Compound & Symmetry & System & Theory & Remark & Result \\
\hline
gas-phase reaction RuCp(allyl)(CO) → Ru(allyl)(CO) + Cp & - & - & a collision-limit estimate on CCSD(T)//PBE0-D3(BJ) & not checked against measurements & upper bound on log10(k∞/s⁻¹) at 200 °C -28.8; upper bound on log10(k∞/s⁻¹) at 300 °C -20.1; upper bound on log10(k∞/s⁻¹) at 400 °C -14.0 \\
e + OCH$_{3}$ → O + CH$_{3}$+ + 2e (dissociative ionization, gas phase) & - & parent molecule: methoxy radical & PBE0-D3(BJ)//ωB97X-D3(BJ) & not checked against measurements & thermodynamic energy threshold E$_{thr}$ at 0 K 13.92 eV \\
hcp-Ru STGB (11-24)[1-100] with P solute & - & most stable interstitial site, one solute atom per 0.65 nm² & r²SCAN & this method missed its lab check & E$_{seg}$ relative to a substitutional site in bulk Ru (negative if bound) -2.22 eV \\
gas-phase dissociative ionization e⁻ + Sn(acac)2 → Sn(acac)⁺ + acac + 2 e⁻ & - & acac: acetylacetonato & B2GP-PLYP-D3(BJ)//ωB97X-D3(BJ) & not checked against measurements & thermodynamic energy threshold E$_{thr}$ at 0 K 9.30 eV \\
Sn substituting for Ru at the Σ5 (310)[001] symmetric tilt grain boundary in CsCl-type RuAl & - & one solute atom per 0.84 nm² & PBEsol & not checked against measurements & E$_{seg}$,min (from a substitutional site in bulk RuAl, negative if bound) -1.07 eV \\
α-Al2O3 & R-3c & W on Al's site, neutral, 3 unpaired electrons, averaged over directions & PBEsol (partly with r²SCAN force constants) + T-matrix and Boltzmann transport & the same calculation in r2SCAN missed its lab check; leaves out scattering by the defect's spin or reorientation; may not be converged in the phonon mesh & defect concentration n$_{d}$ that lowers κ$_{L}$ by 10% at 300 K 1.3e+19 cm⁻³; defect concentration n$_{d}$ that lowers κ$_{L}$ by 50% at 300 K 2.5e+20 cm⁻³ \\
amorphous In-Ga-Zn oxide (In:Ga:Zn = 3:1:2) & - & In atom (bonded to 6 O at 2.06 to 2.57 Å), defect-free, quenched sample 7 & r²SCAN with semicore states & such values missed their lab check, which had only other elements; a learned potential made the glass & ¹¹⁵In C_Q -370 MHz \\
Se-substitutional Hf in freestanding ML 2H-WSe$_{2}$ & - & - & r²SCAN+rVV10 & not checked against measurements & formation energy when neutral (from hcp Hf and solid Se) 3.06 eV \\
vacuum-separated Hf$_{0.5}$Zr$_{0.5}$O$_{2}$ (001) slab containing 4 cation layers and constructed from the monoclinic structure (space group P21/c) & - & Hf and Zr in alternate planes, with 2 × (O replaced by 2 F) on each face per 27 Å² cell & r²SCAN+rVV10 & not checked against measurements & Δd_1,2/d$_{bulk}$ (cation layers counted from the higher-vacuum-level face) 1.5 %; Δd_2,3/d$_{bulk}$ (cation layers counted from the higher-vacuum-level face) 0.1 %; Δd_3,4/d$_{bulk}$ (cation layers counted from the higher-vacuum-level face) 1.6 % \\
CH$_{3}$CH(CH$_{3}$)O* on W(110) & - & - & RPBE//rev-vdW-DF2 & the same calculation in rev-vdW-DF2 missed its lab check & formation energy E$_{f}$ with respect to gaseous CH$_{4}$, H$_{2}$O and H$_{2}$ 1.77 eV \\
Ti_Ta defect 3.3 Å beneath the Si-terminated (10-12) surface of TaSi$_{2}$ & - & - & rev-vdW-DF2 & - & height of Ti relative to the top atomic plane of the clean surface -3.31 angstrom; off-site relaxation distance of titanium 0.01 angstrom; Ti–Si nearest-neighbour distance 2.57 angstrom; Bader charge of the titanium atom 1.13 e; maximal displacement magnitude among host atoms 0.06 angstrom \\
H/Ge(001)-(2×1), H-covered everywhere but the reaction site & - & reaction BH3(g) → BH2* + H* (dissociative adsorption) at the two atoms of one dimer (bare Ge and bare Ge), 2.56 nm² cell & HSE06-D3(BJ)//r²SCAN+rVV10 & r2SCAN+rVV10 missed its lab check on barriers; other bonds change too & backward reaction barrier 0.31 eV \\
diamond cubic elemental silicon & - & C-S pair ($\mathrm{C_{i}}$–$\mathrm{S_{Si}}$), charge +1, spin 1/2, about Cs symmetry, nucleus: Si with 4 Si at 2.35 Å, 5.43 Å from the atom with the most spin, mean of 2 alike & DD-PBE0 on HSE06 geometries & the isotropic part lacks core polarization & ²⁹Si isotropic hyperfine coupling constant -3.15 MHz; ²⁹Si anisotropic HFCC A$_{aniso}$ (A∥ = A$_{iso}$ + 2A_aniso) -1.11 MHz \\
cubic MgO (magnesium monoxide) & Fm-3m, cubic & Al on the Mg site ($\mathrm{Al_{Mg}}$), charge +1, no free-carrier scattering, 1e20 defects/cm³ & PBEsol (partly with r²SCAN force constants) + T-matrix and Boltzmann transport & the same calculation in r2SCAN missed its lab check on dopants that give free carriers; the defect's scattering is probably a little low & mean phonon-defect scattering rate at 2 THz (force-constant perturbation only) 0.068 ns⁻¹; mean phonon-defect scattering rate at 3 THz (force-constant perturbation only) 0.33 ns⁻¹; mean phonon-defect scattering rate at 4 THz (force-constant perturbation only) 1.1 ns⁻¹; mean phonon-defect scattering rate at 6 THz (force-constant perturbation only) 15 ns⁻¹; mean phonon-defect scattering rate at 8 THz (force-constant perturbation only) 62 ns⁻¹; mean phonon-defect scattering rate at 12 THz (force-constant perturbation only) 73 ns⁻¹ \\
gaseous CH3CH2CHCH2 & - & 10 Pa in 100 Pa of N2 & unimolecular rate theory on PBE0-D3(BJ) & the same calculation in ωB97M-V missed its lab check on main-group rates; faster routes may be missing & decadic logarithm of the maximum total rate coefficient for single-step unimolecular decomposition in s⁻¹ at 100 °C -23.8; decadic logarithm of the maximum total rate coefficient for single-step unimolecular decomposition in s⁻¹ at 200 °C -14.9; decadic logarithm of the maximum total rate coefficient for single-step unimolecular decomposition in s⁻¹ at 300 °C -9.0; decadic logarithm of the maximum total rate coefficient for single-step unimolecular decomposition in s⁻¹ at 400 °C -5.0; lower-limit temperature for total one-step unimolecular decomposition at 0.01 s⁻¹ 500 °C \\
gaseous MoCl5(NHMe2)⁺ & - & singlet, cation of: pentachloro(dimethylamine)molybdenum & ωB97X-D3(BJ) & a ground state's spin is unsure & net Hirshfeld charge on the Mo atom 0.77 e; minimum Hirshfeld charge on a single Cl atom -0.04 e; max. Hirshfeld charge on one Cl atom 0.04 e; Hirshfeld charge on the dimethylamine ligand 0.30 e \\
the reaction AlClF* → AlCl* + F* on Al-terminated Al3Ti(110) & - & - & optB88-vdW//rev-vdW-DF2 & the same calculation in rev-vdW-DF2 missed its lab check & barrier height from the adsorbed reactant to the transition state 0.58 eV \\
Σ5 (001) twist grain boundary in fcc Al & - & - & r²SCAN & - & smallest distance between two Al atoms 2.61 angstrom \\
Si substituting for Mo at the Σ9 (114)[1-10] symmetric tilt grain boundary in bcc Mo & - & one Si atom per 0.21 nm² of boundary, pulled along its normal at 0 K with the lateral lattice held, 36-site bicrystal 4.5 Å across at its narrowest with boundaries 14 Å apart & r²SCAN & - & mean lateral stress (at the highest normal stress, tension positive) 14.6 GPa; shear stress on the boundary plane (at the highest normal stress) 0.0 GPa \\
second intermediate in the aqueous cleavage of the Hf-N bond of Hf(NH2)3-NHHf(NH2)3 (a cluster model of a nitrogen-rich nitride of Hf) by H2O2 (keeping its O-O bond) & - & 3 further explicit waters, etchant at 1 mol/L, a path on which the metal first binds the new group; at this point: with the bond whole and a new group other than water on the metal & ωB97M-V/SMD//B3LYP-D4 & - & Wiberg bond index of the Hf–N bond to the leaving group 0.42; IAO partial charge of the central Hf 1.56 e; IAO-derived partial atomic charge on the N being displaced -0.96 e \\
aqueous cleavage of the B-O bond of B(OH)2-OPO(OH)2 (a cluster model of borophosphosilicate glass) by HF with H3O⁺ & - & 3 further explicit waters, etchant at 1 mol/L, its parts already together, associative path & PBE0-D3(BJ)/SMD//B3LYP-D4 & this method missed its lab check & Gibbs free energy of the reactant complex relative to the separated reactants at 25 °C -3.7 kJ mol⁻¹; free energy of the B–F bond-forming transition state TS1 relative to the isolated reactants at 25 °C 33.6 kJ mol⁻¹; Gibbs free energy change for forming the intermediate adduct from the separated reactants at 25 °C -13.7 kJ mol⁻¹; Gibbs free energy change ΔG on going from the separated reactants to the second TS (B–O scission) at 25 °C 8.9 kJ mol⁻¹; relative free energy of the product complex (PC) at 25 °C, with the sum of the isolated reactants set to zero -13.3 kJ mol⁻¹ \\
*NH$_{3}$ → *NH$_{2}$ + *H on NH*-precovered Ir(111), 5.8 NH* nm⁻² & - & 1.03 nm² cell & optB88-vdW//rev-vdW-DF2 & not checked against measurements & Δ$_{r}$E for separately adsorbed species 0.36 eV \\
non-crystalline InGaZnO$_{4}$ & - & O atom (neighbours Ga at 1.84 Å (which has 4 O), Ga at 1.93 Å (4 O), Zn at 2.11 Å (5 O), In at 2.39 Å (4 O); 2.43 Å from the defect) at an O vacancy holding one H (charge +1; as H on metal; the missing O was bonded to 3 In and 1 Ga; nearest metals In at 1.9 Å, In at 2.1 Å, Ga at 2.4 Å, In at 2.4 Å and Ga at 3.3 Å) & r²SCAN & such values missed their lab check; a learned potential made the glass; includes a lasting rearrangement of the glass & ¹⁷O NMR quadrupolar coupling parameter C_Q -3.32 MHz; electric field gradient asymmetry parameter 0.39 \\
CdS & P63mc & slip by 1/3[2-1-10] on (0001), in the shuffle set & r²SCAN & - & magnitude of the slip displacement vector 4.164 angstrom \\
RuH(CO) + H⁻ channel of DEA to gaseous RuH$_{2}$(CO) & - & - & B2GP-PLYP-D3(BJ)//ωB97X-D3(BJ) & not checked against measurements & thermodynamic energy threshold E$_{thr}$ at 0 K 2.37 eV \\
zinc interstitial in amorphous Al$_{3}$O$_{3}$N & - & mean over cells' lowest sites & HSE06 on r²SCAN geometries & not checked against measurements; a learned potential made the glass & trap level E$_{t}$ − E$_{v}$ (0/2+) 3.07 eV \\
amorphous Al$_{2}$O$_{3}$ film with Mo(110) top and bottom electrodes and 6.2 × 10¹⁴ cm⁻² of extra oxygen & - & Mo atom (bonded to 2 O at 2.06 to 2.21 Å and 8 Mo at 2.61 to 3.29 Å; in the electrode's outer plane) in a stack & r²SCAN & one small model of the interface; the stack has a lower, rebuilt form & q$_{Bader}$(Mo) in the ground state 0.48 e \\
unimolecular decomposition of TaF$_{5}$(NH$_{3}$)(g) to TaF$_{4}$(NH$_{3}$)(g) and F(g) & - & - & B2GP-PLYP-D3(BJ)//ωB97X-D3(BJ) & not checked against measurements & bond dissociation energy D_0 6.37 eV \\
normal C-C bond near the interface between SiO$_{2}$ and the polar faces of 4H-SiC (model 4) & - & 1.1 Å into the 4H-SiC from interface 1, the Si face, (0001), of 4H-SiC against SiO2, total charge 0, reaction: C-C + HCl → C-Cl + H-C & r²SCAN + harmonic transition-state theory & one path at one site in one model; the end is hardly a minimum; only H's modes are counted, with one too many at the saddle; no tunnelling; not checked against measurements & hydrogen/deuterium rate ratio of the back reaction at 125 °C 1.1; hydrogen/deuterium rate ratio of the back reaction at 400 °C 1.1 \\
c-boron monoarsenide & - & interstitial Al ($\mathrm{Al_{i}}$), charge +1 & PBEsol & rough, as its electronic state depends on the k-points; the force constants are rough & on-site IFC of Al (softest axis) 14.6 eV/Å²; Al self-force constant in the principal direction of intermediate stiffness 14.6 eV/Å²; largest eigenvalue of the on-site force-constant matrix of Al 16.0 eV/Å² \\
α-quartz SiO2 & P3221 & B on Si's site next to P on Si's site, charge 0, C1 symmetry, local vibrational mode: the 2nd highest of 6 & r²SCAN & - & angle between the c axis and the displacement of the defect B atom 66 degrees \\
N vacancy near the pseudomorphic Al$_{0.25}$Ga$_{0.75}$N/GaN(0001) interface & - & 6.2 Å into the GaN from interface 2, the N face, (000-1), of GaN against Al0.25Ga0.75N, at a site bonded to 4 Ga & r²SCAN & one site in one model; the same calculation in HSE06 missed its lab check & defect effective U parameter centered on charge state +2 -0.04 eV; defect effective U parameter centered on charge state +1 2.55 eV; defect effective U parameter centered on charge state 0 0.15 eV \\